Computed values

Crystal, Case, Theory, Remark, Result
amorphous InGaZnO4, "Ga atom (neighbours O at 1.89, 1.94, 1.97 and 1.97 Å; H at 1.69 Å; nearest metal In at 3.00 Å; 1.69 Å from the defect) at an O vacancy holding one H (charge +1; as H on metal; the missing O was bonded to 2 In, 1 Ga and 1 Zn; nearest metals Ga at 2.0 Å, In at 2.3 Å, Zn at 2.3 Å, In at 2.4 Å and Zn at 3.3 Å)", LAK on r2SCAN geometries, such values missed their lab check; a learned potential made the glass, C_Q(⁷¹Ga) -7.8 MHz; electric field gradient asymmetry parameter 0.73
amorphous Ga2O3, "Ga atom (bonded to 4 O; 3.03 Å from the defect) at an O vacancy holding one H (charge +1; as H on metal; the missing O was bonded to 3 Ga; nearest metals Ga at 1.8 Å, Ga at 2.0 Å, Ga at 2.3 Å, Ga at 3.1 Å and Ga at 3.2 Å)", HSE06 on r2SCAN geometries, such values missed their lab check; a learned potential made the glass, C_Q(⁷¹Ga) 12.8 MHz